DFT results

Formula	Symmetry	Case	Functional	Atomic volume [Å³ per atom]
N<sub>3</sub>NbTa<sub>2</sub>	No. 189	-1.5% equibiaxial strain in (0001)	GGA-PBE	10.6
CdFeIn<sub>8</sub>	No. 21	-	GGA-PBEsol	24.1
Mo<sub>3</sub>S<sub>7</sub>TaTe	No. 8	-	vdW-DF-cx	18.9
Cd<sub>2</sub>InO<sub>6</sub>V	No. 12	-	MACE-MPA-0 (machine-learned potential)	12.2